DFT results

We ran DFT-r2SCAN on the neutral Ge_Pt defect in Ba2Pt6GaGe (R-3m) (30-atom supercell, referenced to the pure elements) and found that its defect formation enthalpy ΔHf is 0.9 eV. We ran DFT (LDA) on the neutral Si_Ni defect (4-fold site) in LaNi2Si2 (P4/nmm) (30-atom supercell, referenced to the pure elements) (remark: doubtful: it includes the strain energy of another functional's geometry) and found that its defect formation enthalpy ΔHf is -0.1 eV. We ran DFT-HSE06 on the neutral V_Ag defect (site 7 of 7) in Ag14GaGe (Amm2) (32-atom supercell, referenced to the pure elements) (remark: doubtful: it includes the strain energy of another functional's geometry) and found that its defect formation enthalpy ΔHf is 0.7 eV. When a neutral Zr-on-Bi antisite in Zr6GaBi2 (P-62m) (27-atom cell, from the pure elements) is calculated with N12 (remark: doubtful: it includes the strain energy of another functional's geometry), the defect formation enthalpy ΔHf is 3.0 eV. We ran DFT-r2SCAN on the neutral Sc_Au defect (site 1 of 2) in ScAuO3 (Cmmm) (30-atom supercell, referenced to the pure elements) and found that its defect formation enthalpy ΔHf is -9.4 eV. We ran DFT-r2SCAN on a neutral H interstitial in AuNbS3 (Cmcm) (30-atom cell, from the pure elements) and found that its defect formation enthalpy ΔHf is 0.8 eV. We ran PET-OMat-S (machine-learned potential) on a neutral Pt interstitial in Pt5Se8Te2 (P-3m1) (45-atom cell, from the pure elements) (remark: doubtful: it includes the strain energy of another functional's geometry) and found that its defect formation enthalpy ΔHf is 1.4 eV. When a neutral S vacancy (site 3 of 4) in Cd2STe (R3m) (48-atom cell, from the pure elements) is calculated with DFT-r2SCAN, the defect formation enthalpy ΔHf is 3.0 eV.